Computed values

With r2SCAN+U, we obtain for Bi2InCrO6 (space group #14) an elastic stiffness constant C46 of -1.1 GPa. Calculations on ZrRhPdPt (space group #47) with r²SCAN yield a Zr 4d partial density of states at the Fermi level per eV per Zr atom of 0.23, a Rh 4d partial density of states at the Fermi level per eV per Rh atom of 1.25, a Pd 4d partial density of states at the Fermi level per eV per Pd atom of 0.77 and a Pt 5d partial density of states at the Fermi level per eV per Pt atom of 0.77.